* Ti3Ga2O (P4132): MACE-MPA-0 (machine-learned potential) formation energy per atom -1.20 eV per atom
* Zr4TaS10 (C2/m): DFT-LDA (remark: doubtful: it includes the strain energy of another functional's geometry) formation energy per atom -1.67 eV per atom
* Ru3Rh2CoAl6 (Immm): MACE-MPA-0 (machine-learned potential) formation energy per atom -0.83 eV per atom
* RhAg7 (Fm-3m): SOGGA formation energy per atom 0.10 eV per atom
* Ge2TiSiO8 (Pmmm): GGA-PBEsol formation energy per atom -2.30 eV per atom
* Sc4Pd4SnPb (P4/m): SevenNet-0 (machine-learned potential) formation energy per atom -0.85 eV per atom
* CuAgZnSiS2Te2 (C2): SevenNet-0 (machine-learned potential) formation energy per atom -0.33 eV per atom
* pyrite-type GeN2 (Pa-3): SCAN (remark: doubtful: it includes the strain energy of another functional's geometry) formation energy per atom 0.18 eV per atom
* MnFe3Sn2F12 (C2): GGA-PBEsol formation energy per atom -2.02 eV per atom
* CrTiSiN (R3m): GAM (remark: doubtful: it includes the strain energy of another functional's geometry) formation energy per atom -0.45 eV per atom
* WMo4Se10 (Cm), two-dimensional structure, 1 monolayer: r2SCAN+D3(BJ) formation energy per atom -0.64 eV per atom
* MnFeB2 (Amm2): HSE06 hybrid DFT (remark: doubtful: it includes the strain energy of another functional's geometry) formation energy per atom -0.16 eV per atom
* SrCaMg4Al4N8 (P1): PET-OMAD-S (machine-learned potential) formation energy per atom -1.17 eV per atom
* Yb3Ag2HgGe3 (Amm2): TPSS (remark: doubtful: it includes the strain energy of another functional's geometry) formation energy per atom -0.58 eV per atom
* Mg4Zn3Cd3Se8Te2 (Cm): SevenNet-l3i5+D3(BJ) (machine-learned potential) formation energy per atom -0.75 eV per atom
* CaMgAu2 (R-3m): GGA-PBEsol formation energy per atom -0.65 eV per atom